amorphous oxide of Ga and Zn in the atomic ratio 1:1, O atom (neighbours Ga at 1.91 Å (which has 4 O), Ga at 1.92 Å (4 O), Zn at 1.98 Å (4 O), Zn at 2.25 Å (4 O)), defect-free, quenched sample 2, 1 eV broadening, energy scale calibrated to ZnO's measured peak by r²SCAN with a full core hole (remark: such values missed their lab check; a learned potential made the glass) => O K-edge absorption onset at a cross section of 0.25 Mb 533.13 eV, normalized first moment of the O K-edge XAS spectrum over 528–548 eV 538.62 eV, energy position E_max of the only O K-edge XAS maximum 534.9 eV
InSb (F-43m) with Sc replacing 3.12% of the In atoms (4.5×10²⁰ cm⁻³), periodic array of neutral dopants, at the undoped r2SCAN+rVV10 lattice, no spin-orbit coupling by TASK on r²SCAN geometries (remark: not checked against measurements) => center of gravity of the scandium d level in the conduction band referenced to the valence band maximum 1.85 eV, lower edge of the resonant Sc d level in the CB with respect to the VBM 1.61 eV, top of the Sc-derived d level resonant in the conduction band, referenced to Ev 2.28 eV, occupancy of the Sc d level in the conduction band 0.0 %, Sc-projected weight of the Sc d resonance in the conduction band 47 %
4H-carborundum [P63mc, no. 186], iridium-for-silicon substitution, 4H polytype, charge +1, on the Si site with 4 C at 1.88 to 1.89 Å by DFT (r2SCAN) (remark: such values missed their lab check; the frozen core may make Si's shifts 10 to 20% too large) => initial-state Si 2p core-level shift (CLS) in binding energy vs. pristine bulk, mean over 10 atoms 3.1 Å from the defect centre 0.38 eV
amorphous InGaZnO_x (In/Ga/Zn molar ratio 2/3/1), In atom (with a share of the trapped electrons; neighbours O at 2.31, 2.39, 2.41 and 2.45 Å; nearest metal Ga at 3.32 Å; 2.78 Å from the defect) at interstitial H (charge -1; as a hydroxyl; nearest metals Zn at 2.4 Å, Ga at 2.6 Å, In at 2.7 Å, In at 2.8 Å and Ga at 3.0 Å) by HSE06 ΔSCF on r²SCAN geometries (remark: not checked against measurements; a learned potential made the glass; it may ionize in a larger cell; metals trap two of the electrons, and in HSE06 such forms are almost never as stable as charge +1; without the cell's charged background, about 0.2 eV higher per unit of positive charge) => In 3d core-level binding energy shift relative to the In average in the defect-free film -1.17 eV
first intermediate on the reaction profile for Si-O bond breaking in water with H3PO4 as the etchant (SiO2 represented by the Si(OH)F2-OSiH3 cluster), 6 further explicit waters, etchant at 1 mol/L, associative path; at this point: adduct by B3LYP-D4/C-PCM => Si–O(leaving group) distance 1.649 Å
(La, P)-codoped t-Hf0.5Zr0.5O2 (P42/nmc) with dopants on 3.12% and 3.12% of cation sites, respectively, stress-free, one quasi-random Hf15Zr15LaPO64 cell by hybrid DFT (HSE06) (remark: the same calculation in r2SCAN+rVV10 missed its lab check; the tetragonal cell is distorted, and is tetragonal only on average; linear only in small fields) => mean strain-clamped static permittivity, electronic plus ionic 37.6, ε_min^S (static, smallest principal value) 21.9, intermediate principal static dielectric constant (strain-clamped) 43.9, largest principal static dielectric constant at fixed strain 47.0
amorphous Ga-Zn oxide (Ga:Zn = 1:2), Zn atom (bonded to 5 O at 1.95 to 2.37 Å), defect-free, quenched sample 5 by r²SCAN with semicore states (remark: such values missed their lab check; a learned potential made the glass) => ⁶⁷Zn NMR quadrupolar coupling parameter C_Q 35.8 MHz
amorphous InGaZnO_x (In/Ga/Zn molar ratio 1/3/6), O atom (of a hydroxyl; neighbours Zn at 1.96 Å (which has 5 O), Ga at 2.07 Å (4 O), Zn at 2.09 Å (4 O); H at 0.995 Å; 1.0 Å from the defect) at interstitial H (charge -1; as a hydroxyl; nearest metals Zn at 2.4 Å, In at 2.6 Å, Ga at 2.6 Å, Ga at 2.6 Å and Zn at 2.7 Å) by DFT (r2SCAN) (remark: not checked against measurements; a learned potential made the glass; metals trap two of the electrons, and in HSE06 such forms are almost never as stable as charge +1; without the cell's charged background, about 0.2 eV higher per unit of positive charge; with the core hole its sign may differ) => initial-state contribution to the O 1s binding energy shift from the average over O atoms in the defect-free film 0.55 eV, ΔEB(O 1s, initial state) with respect to the same site in the defect-free cell 0.13 eV
alpha-molybdenum monoboride, averaged over orientations, single crystal with fully diffuse surfaces by r²SCAN with spin–orbit coupling + a Boltzmann size-effect model (remark: not checked against measurements; its bulk resistivity comes from a calculation that missed its lab check) => line resistivity at 295 K (5 nm CD, aspect ratio 1) 35.3 μΩ-cm, line resistivity at 295 K (10 nm CD, aspect ratio 1) 24.3 μΩ-cm, line resistivity at 295 K (20 nm CD, aspect ratio 1) 18.8 μΩ-cm, line resistivity at 295 K (50 nm CD, aspect ratio 1) 15.7 μΩ-cm
SnSSe (S-Sn-Se from the top) on ZrS2 in the AbC AbC stacking, sites lettered from the bottom, anions in capitals, strained to a common lattice by rev-vdW-DF2 with spin-orbit coupling (remark: not checked against measurements) => valence band maximum at the Γ point with respect to the top-surface vacuum level -6.220 eV, wavefunction weight on layer 1 from the bottom at the valence band edge Ev 1 %, wavefunction weight on layer 2 from the bottom at the valence band edge Ev 99 %, EC(M) − E_vac,top -5.807 eV, share of the CBM partial charge density in layer 1 from the bottom 82 %, share of the CBM partial charge density in layer 2 from the bottom 18 %
amorphous oxide of In and Ga in the atomic ratio 1:5, O atom (bonded to 3 Ga; 3.89 Å from the defect) at an O vacancy (charge +2; the missing O was bonded to 3 Ga; nearest metals Ga at 1.9 Å, Ga at 2.2 Å, Ga at 2.8 Å, Ga at 3.0 Å and Ga at 3.3 Å) by LAK on r²SCAN geometries (remark: such values missed their lab check; a learned potential made the glass; includes a lasting rearrangement of the glass; the sign means little, as η is near 1) => ¹⁷O NMR quadrupolar coupling parameter C_Q 4.85 MHz
Ge4Se3S [P-1, no. 2], titanium-for-germanium substitution, an ordered alloy, on the 2i site with 1 S + 2 Se neighbours at a mean 2.53 Å by hybrid DFT (HSE06) (remark: this method missed its lab check on levels) => zero-phonon line for electron capture in charge state +1 0.85 eV
hydrolysis of the Si-Si bond in SiH(SiH3)2-SiH3 (a cluster model of silicon) in aqueous solution, 1 further explicit water, in pure water, direct path with no adduct by LC-ωPBE-D3(BJ)/SMD//B3LYP-D4 (remark: this method missed its lab check) => G(reactant complex) − G(separated reactants) at 25 °C 18.4 kJ mol⁻¹, ΔG of the product complex vs. separated reactants (25 °C) -19.7 kJ mol⁻¹
decomposition of surface-bound CH3CH2I to surface-bound CH3CHI and H on Ir(111) with 11.6 coadsorbed F atoms per nm², 1.03 nm² cell by optB88-vdW//rev-vdW-DF2 (remark: the same calculation in rev-vdW-DF2 missed its lab check on clean surfaces' barriers) => activation barrier relative to the adsorbed reactant 0.86 eV, reverse activation barrier from the separately adsorbed products 0.83 eV, change in apparent activation energy relative to the clean surface, both measured from the gas phase -1.30 eV
bixbyite indium sesquioxide, zinc–fluorine complex (Zn_In–F_i), charge -1, spin 1/2, on the In site with 6 O at a mean 2.18 Å, about C1 symmetry, nucleus: F with 2 In at 2.13 to 2.15 Å and 1 O at 2.34 Å, part of the defect, 2.34 Å from the atom with the most spin by hybrid DFT (HSE06) (remark: in a test radical the isotropic part was over 25% off the all-electron value) => isotropic part of the fluorine-19 hyperfine coupling 114 MHz, anisotropic hf coupling A_aniso of ¹⁹F (A∥ = A_iso + 2A_aniso) 103 MHz
amorphous oxide of In and Zn in the atomic ratio 1:2, O atom (bonded to 4 In; 2.61 Å from the defect) at interstitial H (charge +1; as a hydroxyl; nearest metals Zn at 2.2 Å, Zn at 2.5 Å, In at 2.6 Å, In at 2.6 Å and In at 2.8 Å) by DFT (r2SCAN) (remark: such values missed their lab check; a learned potential made the glass) => ¹⁷O NMR quadrupolar coupling parameter C_Q 1.41 MHz, electric field gradient asymmetry parameter 0.29
reaction of the F⁻ anion with GeH2(OH)–SnH3 (model compound for GeSn) that cleaves the Ge–Sn linkage in water, 3 further explicit waters, etchant at 1 mol/L, direct path with no adduct by ωB97M-V/SMD//B3LYP-D4 (remark: this method missed its lab check) => electronic energy of the first transition state relative to the separated reactants (Ge-F forms, Ge-O forms and Ge-Sn breaks) 50.2 kJ/mol, electronic energy of the second transition state (hydrogen transfer) with respect to the isolated reactants 65.7 kJ mol⁻¹
wurtzite gallium(III) nitride [P63mc, no. 186], calcium–vacancy complex (Ca_Ga–V_N), charge +1, spin 1/2, about Cs symmetry, nucleus: Ca with 3 N at 2.21 to 2.25 Å, part of the defect, 3.21 Å from the atom with the most spin by r²SCAN on HSE06 geometries => quadrupole coupling constant e²qQ/h of ⁴³Ca -3.06 MHz, integrated spin magnetization in the atom's Voronoi volume 0.122 electrons
bare Ru(0001), band of the rock of CH3 bonded to three Ru (the lower in wavenumber of 2 such; one mode per cell) at the reacting site after the step AlMe2(OiPr) → AlMe(OiPr)* + Me*, 1.0 nm² cell by DFT (PBEsol) (remark: not checked against measurements; the product may have lower forms) => per-cell infrared absorption intensity for light polarized normal to the surface 0.0 km/mol
amorphous InGaZnO_x (In/Ga/Zn molar ratio 4/1/1), In atom (bonded to 6 O; 3.75 Å from the defect) at an O vacancy (charge 0; the missing O was bonded to 3 In and 2 Zn; nearest metals In at 1.5 Å, In at 2.3 Å, In at 2.4 Å, Zn at 2.4 Å and Zn at 2.5 Å) by HSE06 on r²SCAN geometries (remark: such values missed their lab check, which had only other elements; a learned potential made the glass) => ¹¹⁵In quadrupolar coupling constant C_Q 144 MHz
amorphous InGaZnO_x (In/Ga/Zn molar ratio 2/1/3), In atom (bonded to 6 O at 2.08 to 2.40 Å), defect-free, quenched sample 6 by LAK on r²SCAN geometries (remark: such values missed their lab check, which had only other elements; a learned potential made the glass) => ¹¹⁵In quadrupolar coupling constant C_Q 178 MHz
polar orthorhombic ZrO2 (space group Pca2_1) with 6.25% of the cations replaced by Mg and 12.5% by Ta, stress-free, one quasi-random Zr26Ta4Mg2O64 cell, single domain, axis 1 the long one and 3 along the polarization as counted from fluorite by DFT (r2SCAN) (remark: not checked against measurements) => e33 -1.64 C/m2, e31 -2.61 C/m2, e32 -2.00 C/m2, e15 -0.37 C/m2, e24 0.72 C/m2
rock salt magnesia, sodium–hydrogen complex (Na_Mg–H_i), charge -1, spin 1/2, about C3v symmetry, nucleus: Mg with 6 O at 2.05 to 2.14 Å, 3.45 Å from the atom with the most spin, mean of 6 alike by r²SCAN on HSE06 geometries (remark: this charge is never the stable one; the isotropic part lacks core polarization) => ²⁵Mg isotropic hyperfine coupling constant -0.36 MHz, ²⁵Mg axial hyperfine parameter b (A∥ = a + 2b) -0.13 MHz
gallium aluminum phosphide Ga3AlP4 [P-43m, no. 215], molybdenum-for-gallium substitution, an ordered alloy, in the growth that favours it most, with chemical potentials relative to the elements of -0.47 eV for Mo and -0.1 eV for Ga by r²SCAN with HSE06 band edges (remark: not checked against measurements) => defect formation energy at mid-gap 2.86 eV
W-O cleavage by aqueous HO2⁻ (O-O bond preserved) in a WO2(OH)-OWO2OH cluster representing WO3, 3 further explicit waters, etchant at 1 mol/L, an alternative to the lowest path found, a path on which the metal first binds the new group by ωB97M-V/C-PCM//B3LYP-D4 (remark: this method missed its lab check; the metal has fewer neighbors than in many solids, so may react far more easily than its film; the metal may hold too few waters; ωB97M-V's barriers on metals are below measured ones; forms with a further bridge, which can be much lower, were left out) => effective activation Gibbs energy at 25 °C (maximum rise above the lowest preceding minimum, reactants included) 55.0 kJ mol⁻¹
the reaction MoOBr2* → MoOBr* + Br* on Mo/Si-terminated tetragonal MoSi2(110) by rev-vdW-DF2 (remark: this method puts whole depositions too far uphill) => energy change of the surface reaction, each species adsorbed on its own 0.17 eV
amorphous oxide of In and Ga in the atomic ratio 1:1, Ga atom (bonded to 4 O; to 5 O without the defect; 2.55 Å from the defect) at an O vacancy (charge 0; the missing O was bonded to 1 In and 2 Ga; nearest metals Ga at 1.5 Å, In at 1.6 Å, Ga at 2.6 Å, Ga at 3.3 Å and In at 3.4 Å) by HSE06 on r²SCAN geometries (remark: such values missed their lab check; a learned potential made the glass) => ⁷¹Ga QCC (C_Q) 30.0 MHz
the reaction Rh(CH2CHCH2)3* → Rh(CH2CHCH2)2* + CH2CHCH2* on Rh(111) precovered with 10.2 O per nm², 1.57 nm² cell by harmonic transition-state theory on rev-vdW-DF2 (remark: this method missed its lab check on clean surfaces' barriers; an adsorbed state may be short-lived; the path may rise further; only an estimate, as no saddle converged; may be too fast, as any rise to the separated fragments isn't counted) => decadic logarithm of the forward rate coefficient in s⁻¹ at 200 °C 10.3, decadic logarithm of the forward rate coefficient in s⁻¹ at 300 °C 10.7, decadic logarithm of the forward rate coefficient in s⁻¹ at 400 °C 11.0
copper [Fm-3m, no. 225], Ni-P complex formed by replacing two Cu atoms with one Ni and one P, 108-site supercell, 2.29 Å apart, on lattice sites 2.53 Å apart, sharing 4 host neighbours by DFT (r2SCAN) => magnetic moment on the Ni atom 0.00 μB, magnetic moment on the P atom 0.00 μB
c-boron nitride, vanadium-for-boron substitution, charge 0, spin 1, about Td symmetry, nucleus: B with 4 N at 1.52 to 1.58 Å, 2.61 Å from the atom with the most spin, mean of 12 alike by hybrid DFT (HSE06) (remark: in a test radical the isotropic part was over 25% off the all-electron value) => smallest-magnitude ¹¹B A-tensor principal component 5.54 MHz, boron-11 HFC principal value (second largest in magnitude) 5.75 MHz, largest-magnitude principal value of the ¹¹B hyperfine tensor 9.85 MHz, core-polarization contribution to the ¹¹B isotropic hyperfine coupling constant -0.35 MHz
OsAl [Pm-3m], Y migration by the vacancy mechanism, on Os's site, paired with a vacancy of Os by DFT (r2SCAN) (remark: this method missed its lab check; an upper bound) => extrinsic diffusion activation energy (fixed vacancy concentration) 2.52 eV
amorphous oxide of In and Zn in the atomic ratio 1:3, O atom (bonded to 2 In and 2 Zn; 3.73 Å from the defect) at an O vacancy holding one H (charge -1; as H on metal; the missing O was bonded to 3 In and 1 Zn; nearest metals Zn at 1.8 Å, In at 1.9 Å, Zn at 2.0 Å, In at 2.8 Å and In at 3.7 Å) by DFT (r2SCAN) (remark: such values missed their lab check; a learned potential made the glass; it may ionize in a larger cell; metals trap two of the electrons, and in HSE06 such forms are almost never as stable as charge +1; includes a lasting rearrangement of the glass) => ¹⁷O NMR quadrupolar coupling parameter C_Q -1.97 MHz, electric field gradient asymmetry parameter 0.47